Computed values

clean W(110) surface, surface W atom (bonded to 10 W, and to C of the adsorbate; 0.1 Å above the adsorbate-free surface's top heavy atom; one of 3 alike) beside reacted CoCp(CO)2 (split into C6H5CoO (on W) and CO (on W)), coverage 0.88 per nm²
functional: r2SCAN on r2SCAN+rVV10 geometries
remark: other products may be lower
atoms-in-molecules (AIM) charge on W in the ground state: 0.26 e
final-state Bader charge of W, including the core-hole charge: -0.34 e
spread of initial-state W 4f7/2 binding-energy shifts over like sites (maximum minus minimum): 0.41 eV

2H-WSe2, H-Cl pair (H_i–Cl_Se), 2H polytype, at the measured lattice, charge 0, atom: W with 1 H at 1.62 Å and 5 Se at 2.49 to 2.52 Å, 1.6 Å from the defect
functional: r2SCAN
QTAIM atomic charge of W in the ground state: 1.08 e
defect-induced change in the Bader charge on tungsten: 0.00 e